Simulation summary

TM gives KGeO6I in P312 a calculated band gap of 3.23 eV. HSE12s predicts that Ba2Ag3HgGa6 in P-6m2 has a calculated band gap of 0.00 eV.